{"compound": "CH2F2 on fluorinated alpha-Al2O3(0001) with 15.3 bridge-bonded F per nm²", "system": "molecular adsorption, coverage 0.73 nm⁻²", "method": "rev-vdW-DF2//r²SCAN+rVV10", "remark": "not checked against measurements", "adsorption energy E_ads (negative = exothermic) [eV]": -0.15}
{"compound": "first transition state in the aqueous cleavage of the Si-Si bond of SiH(SiH3)2-SiH3 (a cluster model of silicon) by water (helped by NH3)", "system": "3 further explicit waters, etchant at 1 mol/L, associative path; at this point: Si-O forms", "method": "B3LYP-D4/C-PCM", "Si-Si bond distance (bond to the leaving group) [angstrom]": 2.341, "imaginary frequency magnitude [cm⁻¹]": 102, "Si-O distance (forming bond) [angstrom]": 2.195, "attack angle relative to the bond to the leaving group [deg]": 84}
{"compound": "ionizing electron–RuO2(OH)2 collision producing RuO2(OH) + OH⁺ + 2e in the gas phase", "method": "PBE0-D3(BJ)//ωB97X-D3(BJ)", "remark": "not checked against measurements", "minimum energy thermochemically required for the reaction at 0 K [eV]": 15.73}
{"compound": "β-Si3N4(0001) with 6.0 NH2 and 6.0 NH per nm²", "system": "gain peak (mostly the antisymmetric deformation of CH3 bonded to N) in the infrared difference spectrum (after less before, reacting groups only, field normal to the surface, 20 cm-1 line width) of the step N-H* + SiMe2(NMe2)2 → N-SiMe2(NMe2)* + HNMe2, 1.5 nm² cell", "method": "r²SCAN+rVV10", "remark": "not checked against measurements; the product may have lower forms", "height-matched single-line IR intensity gained per simulation cell [km/mol]": 14}
{"compound": "Hf1 O4 Si1", "space_group": "I41/amd, tetragonal", "system": "O monovacancy, charge -3, spin 1/2, about Cs symmetry, nucleus: Si with 3 O at 1.77 to 1.78 Å and 1 Hf at 2.53 Å, 2.53 Å from the atom with the most spin", "method": "hybrid DFT (HSE06)", "remark": "the state is in doubt; the isotropic part lacks core polarization", "weakest principal silicon-29 hyperfine coupling [MHz]": 7.33, "intermediate-magnitude principal value of the ²⁹Si hyperfine tensor [MHz]": 56.3, "largest-magnitude principal value of the ²⁹Si hyperfine tensor [MHz]": 59.5}
{"compound": "the gas-phase dissociative electron attachment e⁻ + WHF5 → WHF4⁻ + F", "method": "PBE0-D3(BJ)//ωB97X-D3(BJ)", "remark": "not checked against measurements", "minimum energy thermochemically required for the reaction at 0 K [eV]": 2.05}
{"compound": "atomic S adsorbed on bare RuAl(110)", "system": "coverage 1.00 per nm²", "method": "r²SCAN+rVV10", "Q_Bader(adsorbate), net [e]": -0.79, "ΔWF on adsorption [eV]": 0.12, "absolute net spin population of the adsorbate from Hirshfeld analysis [μB]": 0.00}
{"compound": "one F atom replacing one O atom in amorphous In-Ga-Zn oxide (In:Ga:Zn atomic ratio 3:2:1)", "system": "original O-site coordination: 1 Ga + 2 In at 1.84, 2.08 and 2.11 Å, respectively", "method": "HISS", "remark": "a learned potential made the glass; not checked against measurements; one site in one model", "O vacancy filling energy relative to ½F2 (q = 0 empty, q = +1 filled, EF at the CBM, negative if exothermic) [eV]": -4.69, "O vacancy filling energy relative to ½F2 (q = +2 empty, q = +1 filled, EF at the CBM, negative if exothermic) [eV]": -4.61}
{"compound": "amorphous SiO2 with 4.1 OH per nm²", "system": "reaction O-H* + HfCp2Me2 → O-Hf(C5H5)2Me* + CH4 (HfCp2Me2 = bis(cyclopentadienyl)dimethylhafnium) at a full inhibitor layer of trimethoxy(propyl)silane (bound by Si(nPr)(OMe)3 + H* → SiC5H13O2* + CH4O; 2.8 per nm²), less one molecule per cell,, 1.45 nm² cell", "method": "HSE06-D3(BJ)//r²SCAN+rVV10", "remark": "not checked against measurements; one patch of a glass that a learned potential made; the slab has a lower form", "transition-state level, with the zero of energy at the separated reactants [eV]": 0.15, "surface reaction barrier starting from the adsorbed state [eV]": 0.98, "ETS(inhibited) − ETS(uninhibited), each at its best site [eV]": 0.99, "reaction energy from the separated reactants to the adsorbed products [eV]": -2.16, "net reaction energy with reactants and products at infinite separation [eV]": -1.83}
{"compound": "MgO in the rock-salt structure with Be occupying 2 of the 16 Mg sites in the cell", "system": "one quasi-random cell, (001) film at +1% biaxial strain, space group P1, pseudocubic axes a ≤ b, single domain at 0 K and fixed strain", "method": "r²SCAN+rVV10 with PBEsol's Born charges and ε∞", "remark": "not checked against measurements; r2SCAN+rVV10 missed a lab check of how strain shifts anatase's soft mode; r2SCAN+rVV10 misses the rise in permittivity seen in real (Be,Mg)O films", "polarisation response to a 1 MV/cm field normal to the film, in the more polarisable sense [μC cm⁻²]": 0.69, "electrostatic energy density stored at 1 MV/cm in the dielectrically softer direction along the film normal [J/cm³]": 0.35}
{"compound": "P21/c Hf0.5Zr0.5O2 with 9.38% of the cations replaced by Co, charge-balanced by O vacancies at 4.69% site concentration", "system": "fully relaxed, single Zr15Hf14Co3O61 SQS", "method": "DFT (PBEsol)", "mean static dielectric constant at fixed strain": 18.6, "minimum principal static dielectric constant (clamped, constant strain)": 16.3, "second-largest principal static permittivity at constant strain": 19.4, "highest principal component of the static clamped-strain permittivity": 20.1}
{"compound": "substitutional arsenic impurity on a host site 4.6 Å below the stepped (211) face of iridium", "method": "rev-vdW-DF2", "vertical offset of As above the highest atoms of the clean substrate [angstrom]": -4.59, "displacement Δr of As from its nominal lattice site [angstrom]": 0.01, "shortest As–Ir distance [angstrom]": 2.71, "net charge on arsenic (Bader partitioning) [e]": 0.37, "largest atomic displacement in the host lattice [angstrom]": 0.05}
{"compound": "one Cr atom on free-standing pristine graphene", "system": "at the transition state for passing through", "method": "r²SCAN+rVV10", "vertical distance from the sheet midplane [angstrom]": 0.33, "Bader partial charge of chromium [e]": 1.33, "Hirshfeld moment on Cr [μB]": 2.46, "total spin magnetic moment [μB]": 2, "shortest Cr–C interatomic distance [angstrom]": 1.87, "sheet distortion energy (E_dist) [eV]": 13.15}
{"compound": "monoclinic ZrO2", "space_group": "P21/c, monoclinic", "system": "Mn dopant on a Zr site, charge-state-specific ground-state geometry", "method": "DFT (r2SCAN)", "remark": "not checked against measurements", "(0/-1) level relative to the valence band maximum [eV]": 1.78, "pressure coefficient of the (0/-1) transition level relative to the valence band maximum [meV/GPa]": 34, "pressure coefficient of EC − ε(0/-1) [meV/GPa]": -33}
{"compound": "gaseous GaCl2(NC4H8)", "system": "name: dichloro(pyrrolidino)gallium", "method": "ωB97M-V//ωB97X-D3(BJ)", "energy change of the cation on relaxation from the neutral geometry [eV]": -0.59}
{"compound": "ordered Hf0.5Zr0.5O2", "space_group": "Pc, monoclinic", "system": "Au dopant on a Hf site, polar orthorhombic phase, alternating Hf/Zr (001) layers, charge state +1", "method": "DFT (r2SCAN)", "avg. Bader charge (4 O sites, 2.0 Å from defect center) [e]": -1.08, "avg. Bader charge (2 O sites, 2.1 Å from defect center) [e]": -1.12, "net atomic charge from Bader analysis for one O atom 2.9 Å from the center of the defect [e]": -1.26, "net atomic charge from Bader analysis for one Zr atom 3.2 Å from the center of the defect [e]": 2.67, "net atomic charge from Bader analysis for one O atom 3.3 Å from the center of the defect [e]": -1.31, "net atomic charge from Bader analysis for one Zr atom 3.4 Å from the center of the defect [e]": 2.68}
{"compound": "insertion reaction SiH2Cl2 + SiH2 → SiH3SiHCl2 in the gas phase", "method": "ωB97X-D3(BJ)", "r(Si–H) of the reacting bond in the first reactant [angstrom]": 1.47, "Si–H Mayer bond order in the first reactant (reacting bond)": 0.94, "Hirshfeld partial charge on the Si atom of the first reactant [e]": 0.35}
{"compound": "Al3 Ta1", "space_group": "I4/mmm, tetragonal", "system": "Al monovacancy, Al3Ti-type structure", "method": "DFT (r2SCAN)", "remark": "not checked against measurements", "ΔVm for basal-plane hops [Å3]": 2.1, "Vineyard prefactor of the jump rate, basal-plane hop [THz]": 17, "magnitude of the imaginary frequency at the saddle point for basal-plane migration [THz]": 3.8}
{"compound": "the reaction cyclo[CCH2CH2CHCHCH2CH2CH]* + O* → cyclo[CCH2CH2CHCHCHCH2CH]* + OH* on Rh(211)", "method": "rev-vdW-DF2", "remark": "not checked against measurements", "reaction energy with each species adsorbed separately [eV]": -0.42}
{"compound": "5-layer stack of BN in Ab Ba Ac Ba Ab stacking", "system": "stacking listed bottom to top, anions in uppercase", "method": "rev-vdW-DF2", "remark": "not checked against measurements", "mean on-site electrostatic potential of layer 2 with respect to that of layer 1 (layers labeled from the bottom) [mV]": 30.8, "mean on-site electrostatic potential of layer 3 with respect to that of layer 2 (layers labeled from the bottom) [mV]": 134.0, "mean on-site electrostatic potential of layer 4 with respect to that of layer 3 (layers labeled from the bottom) [mV]": -134.0, "mean on-site electrostatic potential of layer 5 with respect to that of layer 4 (layers labeled from the bottom) [mV]": -30.8}
{"compound": "amorphous InGaZnO4 of low density (4.75 g/cm³)", "system": "Ga atom (bonded to 4 O at 1.81 to 1.92 Å), defect-free, quenched sample 1", "method": "DFT (r2SCAN)", "remark": "such values missed their lab check; a learned potential made the glass; the sign means little, as η is near 1", "gallium-71 quadrupolar coupling C_Q [MHz]": 17.4, "quadrupole asymmetry parameter η": 0.97}
{"compound": "F-loss channel forming InFCl⁻ in DEA to gaseous InF2Cl", "method": "ωB97M-V//ωB97X-D3(BJ)", "remark": "not checked against measurements", "minimum energy thermochemically required for the reaction at 0 K [eV]": 1.18}
{"compound": "In-Zn-O in the amorphous phase (In:Zn at. ratio 1:2)", "system": "O atom (bonded to 3 In; to 3 In and 1 Zn without the defect; 2.76 Å from the defect) at an O vacancy holding one H (charge -1; as H on metal; the missing O was bonded to 1 In and 3 Zn; nearest metals In at 1.9 Å, Zn at 1.9 Å, Zn at 2.3 Å, Zn at 2.4 Å and Zn at 3.6 Å)", "method": "LAK on r²SCAN geometries", "remark": "such values missed their lab check; a learned potential made the glass; it may ionize in a larger cell; metals trap two of the electrons, and in HSE06 such forms are almost never as stable as charge +1", "electric quadrupole coupling constant C_Q of the O-17 nucleus [MHz]": 1.36}
{"compound": "Ru(acac)(CO) adsorbed on Ru(10-15)", "system": "acac: acetylacetonate", "method": "rev-vdW-DF2", "adsorbate net charge from Bader charge analysis [e]": -0.92, "work-function difference between the surface with and without the adsorbate, one adsorbate per 1.69 nm² [eV]": -0.17, "largest harmonic frequency of the adsorbed species [cm⁻¹]": 3069}